Computed values

When Fe2Ni2Ga [R-3m] is calculated with DFT-r2SCAN, the volume is 12 Å³ per atom.

When La4Zn2O [Fd-3m] is calculated with r²SCAN+rVV10, the volume is 25 Å³ per atom.

We ran r²SCAN+rVV10 on Na2AgGdBr6 [R-3] and found that its volume is 29 Å³ per atom.

When ScPd5Se [P4/mmm] is calculated with DFT-r2SCAN, the volume is 16 Å³ per atom.